Computed values

According to r2SCAN, a single C atom inserted into amorphous W2C (mean over cells, without zero-point energy) (remark: not checked against measurements; an unconverged hop may be higher; exchange with the host's own atoms wasn't searched, and may be easier; for H in metallic glasses such barriers are mostly above the measured ones; a learned potential made the glass) has an apparent activation energy of permeation per atom, diamond reference of 2.38 eV and a diffusivity activation energy (Ea) of 2.54 eV.
At the PBEsol on rescaled r2SCAN geometries level, an extra S atom in amorphous TiSi (in one cell, at the highest saddle of the easiest endless path, with nearby atoms Ti 2.26, Si 2.29, Ti 2.33, Ti 2.39, Ti 2.51, Ti 2.83 Å away, without zero-point energy) (remark: not checked against measurements; for H in metallic glasses such barriers are mostly above the measured ones; a learned potential made the glass) shows a permeation activation energy (per atom, referenced to gas-phase triplet S2) of 0.15 eV.
At the RPBE on rescaled r2SCAN geometries level, a single B atom inserted into amorphous W2N (in one cell, at the highest saddle of the easiest endless path, with nearby atoms W 2.03, W 2.11, N 2.31, W 2.41, W 2.53 Å away, without zero-point energy) (remark: not checked against measurements; a cell of the glass isn't fully settled; the settled glass's own saddles weren't calculated, which makes the barrier unsure; for H in metallic glasses such barriers are mostly above the measured ones; a learned potential made the glass) shows an E_perm per atom vs. α-rhombohedral B of 1.29 eV and a diffusivity activation energy (Ea) of 2.30 eV.
According to r2SCAN, a single Ar atom inserted into amorphous WSi2 (in one cell, at the highest saddle of the easiest endless path, with nearby atoms W 2.53, Si 2.72, Si 2.76, W 2.78 Å away, without zero-point energy) (remark: not checked against measurements; for H in metallic glasses such barriers are mostly above the measured ones; a learned potential made the glass) has an apparent activation energy of Ar permeation per atom, gas-phase reference of 8.34 eV.
At the r2SCAN level, an extra O atom in amorphous ZrB2 (in one cell, at the highest saddle of the easiest endless path, with nearby atoms B 1.49, Zr 2.08, Zr 2.11, Zr 2.15 Å away, without zero-point energy) (remark: not checked against measurements; for H in metallic glasses such barriers are mostly above the measured ones; a learned potential made the glass) shows a permeation activation energy (per atom, referenced to gas-phase triplet O2) of -1.25 eV.
According to PBEsol on rescaled r2SCAN geometries, a single Ar atom inserted into amorphous Ta2N (in one cell, at the highest saddle of the easiest endless path, with nearby atoms Ta 2.42, Ta 2.44, Ta 2.51, N 2.58, N 2.59, N 2.61, Ta 2.72, Ta 3.01, Ta 3.01 Å away, without zero-point energy) (remark: not checked against measurements; for H in metallic glasses such barriers are mostly above the measured ones; a learned potential made the glass) has an apparent activation energy of Ar permeation per atom, gas-phase reference of 8.60 eV.
At the PBEsol on rescaled r2SCAN geometries level, a single He atom inserted into amorphous WSi2 (mean over cells, without zero-point energy) (remark: not checked against measurements; for H in metallic glasses such barriers are mostly above the measured ones; a learned potential made the glass) shows an apparent activation energy of He permeation per atom, gas-phase reference of 3.60 eV.
At the RPBE on rescaled r2SCAN geometries level, a single He atom inserted into amorphous Ru50Ta50 (in one cell, at the highest saddle of the easiest endless path, with nearby atoms Ta 2.00, Ta 2.01, Ta 2.25, Ta 2.36, Ta 2.53 Å away, without zero-point energy) (remark: not checked against measurements; for H in metallic glasses such barriers are mostly above the measured ones; a learned potential made the glass) shows an apparent activation energy of He permeation per atom, gas-phase reference of 4.20 eV and a diffusivity activation energy (Ea) of 1.24 eV.